DFT results

Task: estimate the one-shot HSE06 on r2SCAN+rVV10 orbitals and geometries result for a free-standing (101) film of 5 cation layers cut from tetragonal (P42/nmc) HfO2 (indexed on a 3.6 × 3.6 × 5.2 Å cell, with 1 HF taken up on each face per 45 Å² cell) (remark: not checked against measurements; sensitive to the arrangement of H; the k-mesh can miss a band edge).
Answer: mean ionization potential (IP) of the top and bottom surfaces 8.42 eV, Eea averaged over the two sides 2.25 eV and calculated bandgap energy (counting any surface states) 6.2 eV